Computed values

PuB2C (R-3m, no. 166); SOGGA; magnetization M: 1.13 Bohr magnetons per atom
Ga2Se2Te (I41md, no. 109), As_Te, site fraction 1/6; r²SCAN; net spin magnetic moment per cell: 1 μB; maximum local spin moment: 0.450 μB
Ca2CoIn8 (P4/mmm), neutral Ca vacancy, 33-atom cell, from the pure elements; PET-OMAD-S (machine-learned potential); energy of formation: 1.98 eV
Ca2NF (Fd-3m), (001) surface, 9.9 Å film; HSE06; computed E_g: 2.11 eV
Mo2SSe2Te (Cm, no. 8), two-dimensional crystal, 3-layer slab; r²SCAN+D3(BJ); cleaving energy: 0.50 J/m^2
SiSbSe3 (R-3, no. 148), two-dimensional crystal, layer count 1; MVS; electron affinity: 3.91 eV
NaLiY2F8 (Cmcm), neutral F vacancy (next to 2 Y), 24-atom cell; TM; net spin magnetic moment per cell: 1 μB; maximum local spin moment: 0.171 μB
BaMnWO6(11-20) surface (P312, no. 149), d_slab = 7.6 Å; r²SCAN; computed E_g: 1.29 eV
PtGaGe (F-43m); r²SCAN+SOC; V/N: 17.6 Å3/atom
US2Cl2 (R-3m); r²SCAN+D3(BJ) (remark: doubtful); electron effective mass: 5.22 m_0
Pb5S2SeTe2 (C2/m); PET-OMAD-S (machine-learned potential) (remark: without LO-TO splitting); top zone-centre optical mode: 177 cm^-1
HfSnS3Te (Cm, no. 8), neutral S_Te (next to 3 Hf), supercell of 24 atoms; r²SCAN+D3(BJ); avg. 1NN radial relaxation around the defect (+ outward, − inward): -0.057 Å; maximum atomic displacement in the host lattice: 0.105 Å
LiGaI4 (I-4, no. 82), neutral V_Ga, supercell of 48 atoms; B3PW91 (remark: doubtful); computed largest gap near E_F: 1.645 eV
Ti5Mo3Al4N4 (P3m1, no. 156); PBEsol; compression modulus: 178 GPa
RbLiCdS2 (C2/m, no. 12); r²SCAN; length of lattice vector a: 13.27 Å; b-axis lattice constant: 4.241 Å; lattice constant c: 9.367 Å
La4Ga2Al (R-3m), (10-11) surface, 8.8 Å film; r²SCAN; computed E_g: 0.00 eV
Ta5Al3 (Cmmm), W substituting for Ta (site 1 of 3), 1 in 20; HSE12; near-Fermi-level density of states (DOS, window half-width ≈ 0.4 eV): 0.369 states/eV per atom
Rb2NaP(10-10) surface (P63/mmc, no. 194), d_slab = 4.6 Å; PBEsol; surface formation energy: 0.18 J/m^2
Hf3Rh2PdAl3 (P-62m, no. 189); HSE06 (remark: doubtful: it includes the strain energy of another functional's geometry); formation energy per atom: -0.98 eV/atom
Ti2Pd2AlSb (I-42d, no. 122); PBEsol (remark: without LO-TO splitting); top zone-centre optical mode: 318 cm^-1
Hf2NiSi2 (P4/mbm, no. 127); r²SCAN; near-Fermi-level density of states (DOS, window half-width ≈ 0.2 eV): 0.355 states/eV per atom
MgSiO3 post-perovskite (Cmcm, no. 63), Br_O (site 2 of 2), site fraction 1/36; MACE-MPA-0+D3(BJ) (machine-learned potential); substitution energy E_sub: 7.13 eV
CaAg4Zn2(101) surface (I4/mmm, no. 139), d_slab = 12.5 Å; mTASK; near-Fermi-level density of states (DOS, window half-width ≈ 0.2 eV): 0.256 states/eV per atom
Y3Cu2(100) surface (Cmmm, no. 65), d_slab = 4.4 Å; PBEsol; vacuum work function: 3.10 eV
SnSi3 (P-4m2, no. 115), As_Sn (site 2 of 2), site fraction 1/6; r²SCAN; computed largest gap near E_F: 0.404 eV; computed E_LUMO − E_HOMO: 0.000 eV
Hf2MoGa5 (I4/mmm), neutral Ga vacancy (next to 6 Ga, 4 Hf and 2 Mo), 32-atom cell, from the pure elements; SOGGA11 (remark: doubtful: it includes the strain energy of another functional's geometry); energy of formation: 0.91 eV
rock-salt YN (Fm-3m, no. 225), As_N, site fraction 1/27; r²SCAN+D3(BJ); computed largest gap near E_F: 0.364 eV; computed E_LUMO − E_HOMO: 0.364 eV [measured: undoped YN (Fm-3m): band gap = 1.5 eV]
Cs4RuO4 (I4/m), (100) surface, 8.5 Å film; r²SCAN (remark: not the ground state); maximum local spin moment: 1.119 μB
Mg4Au2Sn (R-3m, no. 166), neutral V_Mg (11-fold site), supercell of 28 atoms; HSE06; near-Fermi-level density of states (DOS, window half-width ≈ 0.4 eV): 0.309 states/eV per atom
AgSn(110) surface (I4/m, no. 87), d_slab = 22.5 Å; HSE06; computed E_g: 0.00 eV
LaW8C9 (R3m), far pair; HISS (remark: doubtful: it includes the strain energy of another functional's geometry); pair interaction energy (negative = attractive): -1.333 eV
Ti2TaMn3 (P4/mmm, no. 123); PBEsol; lowest optical-branch frequency at the BZ center (negative for an imaginary mode): 92.96 cm^-1